DFT results

Task: estimate the r2SCAN result for Cu1 La1 O1 P1 in P4/nmm.
Answer: average Bader volume of La 19.2 Å^3, average Bader volume of Cu 12.9 Å^3, average Bader volume of P 23.0 Å^3 and average Bader volume of O 13.1 Å^3

Task: estimate the r2SCAN result for NiZn15 in P-6m2.
Answer: average Bader volume of Ni 13.5 Å^3 and average Bader volume of Zn 13.6 Å^3

Q: What does r2SCAN give for Hf1 Ni1 Zn1 in P-62m?
A: The average Bader volume of Hf is 14.0 Å^3, the average Bader volume of Ni is 16.3 Å^3 and the average Bader volume of Zn is 14.8 Å^3.

Q: What does r2SCAN give for Ta6WFe in I4/mmm?
A: The average Bader volume of Ta is 16.8 Å^3, the average Bader volume of W is 19.5 Å^3 and the average Bader volume of Fe is 14.5 Å^3.